Simulation summary

At the r²SCAN level, titanium replacing nickel at a Σ9 (221)/[11̄0] symmetrical tilt grain boundary in NiAl with the CsCl structure (1.35 solute atoms per nm²) (remark: a lower structure may exist) shows a minimum Ti-Ni distance of 2.47 Å, a minimum Ti-Al distance of 2.58 Å, a Bader-analysis charge state of the titanium solute (negative = electrons gained) of 1.05 e and an increase in normal expansion over the pure, solute-free grain boundary of 0.10 Å.